With ωB97X-D3(BJ), we obtain for gaseous Mn(allyl)2⁻ (quintet, anion of: bis(allyl)manganese) (remark: a ground state's spin is unsure) a Hirshfeld charge q(Mn) of 0.11 e, a least positive Hirshfeld charge on one allyl ligand of -0.57 e, a most positive Hirshfeld charge on one allyl ligand of -0.54 e, an unpaired spin population on manganese from Hirshfeld analysis of 3.84, a lowest Hirshfeld spin population on one allyl ligand of 0.07 and a highest Hirshfeld spin population on one allyl ligand of 0.1.
With ωB97X-D3(BJ), we obtain for gaseous Mn(OH)(CO)3 (name: tricarbonyl(hydroxo)manganese) a Hirshfeld charge q(Mn) of 0.17 e, a Hirshfeld charge on the OH ligand of -0.15 e, a lowest carbonyl ligand Hirshfeld charge q(CO) of -0.01 e and a max. signed Hirshfeld charge on one CO ligand of 0.00 e.